1. *AlClF → *AlCl + *F on the Al/Co-terminated CoAl(110) facet: r2SCAN+rVV10//rev-vdW-DF2 (remark: the same calculation in rev-vdW-DF2 missed its lab check; the slab's lower magnetic state isn't used) activation energy (Ea) relative to the adsorbed reactant state 0.71 eV
2. reaction Ru(EtCp)2(g) + 14 HCOOH(g) → Ru(s) + 28 CO(g) + 23 H2(g): ωB97M-V with measured sublimation enthalpies (remark: this method missed its lab check) 298 K reaction enthalpy 22.96 eV
3. IGZO (InGaZnO4) [P2/m], nitrogen interstitial migration, with its cations ordered, path: the lowest for long-range travel along one line, charge -1: r²SCAN (remark: a rival form or path lies close; not checked against measurements) migration barrier at a hydrostatic volumetric strain of -1.5% 1.154 eV, migration barrier at a hydrostatic volumetric strain of +1.5% 1.157 eV, migration barrier Em (ε_biaxial = -2%, (001) plane) 0.911 eV, migration barrier Em (ε_biaxial = +2%, (001) plane) 1.276 eV, diffusion barrier under uniaxial [100] loading, strain -1% 1.136 eV, diffusion barrier under uniaxial [100] loading, strain +1% 1.174 eV
4. gas-phase reaction Ta(OMe)5 + NH3 → Ta(NH2)(OMe)4 + MeOH: transition-state theory on PBE0-D3(BJ) (remark: not checked against measurements; the saddle lies below the separated products; the barrier from the reactants' complex may be much higher) log10 of the pseudo-first-order rate constant in s⁻¹ at 100 Pa of co-reactant and 200 °C 0.4, log10 of the pseudo-first-order rate constant in s⁻¹ at 100 Pa of co-reactant and 300 °C 0.6, log10 of the pseudo-first-order rate constant in s⁻¹ at 100 Pa of co-reactant and 400 °C 0.8
5. monoclinic HfO2 [P21/c], interstitial Mo, charge -3, spin 1/2, about C1 symmetry, nucleus: O with 4 Hf at 2.11 to 2.25 Å, 3.63 Å from the atom with the most spin: DD-PBE0 on HSE06 geometries (remark: this charge is never the stable one) ¹⁷O A_iso -9.01 MHz, oxygen-17 anisotropic hyperfine constant b, defined by A∥ = a + 2b -2.55 MHz, nuclear quadrupole coupling constant of ¹⁷O -0.96 MHz, Voronoi spin population of the atom 0.042 electrons
6. (20-21)[1-210] symmetric tilt grain boundary in AlB2-type TiB2: PBEsol + Landauer transport (remark: the same calculation in r2SCAN missed its lab check on pure metals' clean boundaries) resistance-area product 5.15 fΩ m², mean electron reflection probability 63.6 %, areal Landauer conductance 0.1234 ×10¹⁵ S/m²
7. palladium monosilicide (PdSi) [Pnma], 0.2 at.% Pd-rich: r2SCAN + dilute-defect thermodynamics (remark: this method missed its lab check on diffusion in compounds) Q_eff for Pd vacancy-mediated diffusion, ∥ b, 300 °C (E_f + Em) 3.19 eV, Q_eff for Si vacancy-mediated diffusion, ∥ b, 300 °C (E_f + Em) 0.92 eV, effective activation energy for diffusion along b via the Pd antisite-vacancy pair at 300 °C (formation + migration) 0.88 eV, apparent activation energy for b-axis diffusion at 300 °C, Pd interstitial mechanism, formation plus migration 2.64 eV, apparent activation energy for b-axis diffusion at 300 °C, Si interstitial mechanism, formation plus migration 4.12 eV
8. a-SiO2 surface at a coverage of 4.1 OH/nm², band of the Hf-N stretch of N bonded to two C and Hf (mixed with the skeletal bend at N bonded to two C and Hf; the lower in wavenumber of 2 such; one mode per cell) at the reacting site before the step O-H* + O-Hf(C5H5)(NMe2)2* → (O)2Hf(C5H5)(NMe2)* + HNMe2 (earlier: HfCp(NMe2)3 binds at O-H and loses NMe2 as HNMe2), cell area 1.5 nm²: PBEsol (remark: such values missed their lab check in r2SCAN+rVV10; one small patch, and a learned potential made the glass) wave number (harmonic) 485 cm^-1
9. T-phase (P42/nmc) ZrO2 (112) film with 8 layers of metal ions and vacuum on both sides, indexed with a = 3.6 Å, b = 3.6 Å, c = 5.2 Å, O adatoms in a peroxo configuration, 3 per 37 Å² cell on each face: one-shot HSE06 on r2SCAN+rVV10 orbitals and geometries (remark: not checked against measurements; the k-mesh can miss a band edge) mean IE of the two faces 8.11 eV, electron affinity χ (two-surface average) 3.66 eV, calculated bandgap energy (counting any surface states) 4.5 eV
10. gaseous ScBr, name: scandium monobromide: CCSD(T)//ωB97X-D3(BJ) (remark: not checked against measurements) vertical detachment energy of the anion 1.44 eV
11. reaction LaCl2I(g) + e⁻ → LaClI(g) + Cl⁻(g): r2SCAN-D4//ωB97X-D3(BJ) (remark: not checked against measurements) Eth (thermochemical, 0 K) 1.68 eV
12. the gas-phase dissociative electron attachment e⁻ + AuMe2(PMe3) → AuMe2⁻ + PMe3: r2SCAN-D4//ωB97X-D3(BJ) (remark: not checked against measurements) Eth (thermochemical, 0 K) -1.26 eV